Computed values

r²SCAN+rVV10 gives a gain peak (mostly the symmetric C-H stretch of CH3 bonded to C) in the infrared difference spectrum (after less before, reacting groups only, field normal to the surface, 20 cm-1 line width) of the step EtSH → SEt* + H* (EtSH dissociates at a bond to H) on clean Ru(0001) (1.0 nm² cell) (remark: such values missed their lab check in r2SCAN+rVV10; the product may have lower forms) a harmonic vibrational frequency of 3012 cm⁻¹.

a mean-field microkinetic model on optB88-vdW//rev-vdW-DF2 (worse than guessing on published processes) gives thermal ALD of Ni2Si on Ni-terminated δ-Ni2Si(100) (axes b < a < c) from NiCp(NO), then SiH2I2 (doses: 10 Pa for 2 s then 100 Pa for 10 s, with 5 s purges) (remark: this model missed its lab check; the precursor already loosens a ligand as it lands; the model has no sink for the precursor's carbon, so any that stays limits growth; some by-products' volatility is assumed; saturation is unsure, as dense layers rebuild the surface; self-limited growth, off the film's composition, with solid C favoured) a net number of Ni atoms deposited per unit area per cycle at 400 °C of 0.24 atoms/nm² and a net number of Si atoms deposited per unit area per cycle at 400 °C of 0.49 atoms/nm².